Computed values

r2SCAN predicts that Ni2Pt7 (I4/mmm) has a net magnetic moment μ of 0.51 μB per atom. r2SCAN predicts that Y2ThSiON4 (Fmm2) has a net magnetic moment μ of 0.00 μB per atom. r²SCAN+U gives orthorhombic CuCoVO4 (Cmcm, orthorhombic) (remark: the magnetic order is undecided) a net magnetic moment μ of 0.43 μB per atom. PBEsol gives tetragonal Nb3Au (P4/nmm, tetragonal) a net magnetic moment μ of 0.00 μB per atom. r²SCAN+rVV10 gives tetragonal Hg5Cd5Te2S8 (I-4, tetragonal) a net magnetic moment μ of 0.00 μB per atom. r2SCAN gives monoclinic SnWO4 (P21/c, monoclinic) a net magnetic moment μ of 0.00 μB per atom. r2SCAN gives EuO (Fm-3m) a net magnetic moment μ of 3.49 μB per atom. In experiments on EuO (Fm-3m), the saturation moment per atom is 3.4 μB (ground state). r²SCAN+rVV10 predicts that monoclinic BeAs2O6 (C2/c, monoclinic) has a net magnetic moment μ of 0.00 μB per atom.